GdErV<sub>2</sub>O<sub>8</sub> in I-4m2, tetragonal was studied in r2SCAN meta-GGA (remark: doubtful: it includes the strain energy of another functional's geometry), where its enthalpy of mixing ΔH<sub>mix</sub> from the I41/amd end members ErVO<sub>4</sub> and GdVO<sub>4</sub> equals 2.685 meV/atom.